RhBaO6I (P312, No. 149) by DFT-PBEsol → ΔH_f -1.28 eV atom⁻¹
SnCdAuCuTe4 (I-4, No. 82) by DFT (r2SCAN) → ΔH_f -0.24 eV atom⁻¹
NbW2C2Si (Cm, No. 8) by hybrid DFT (HSE06) (remark: doubtful: it includes the strain energy of another functional's geometry) → ΔH_f 0.15 eV atom⁻¹
In2SSe2 (R-3m, No. 166) by rVV10 → ΔH_f -0.51 eV atom⁻¹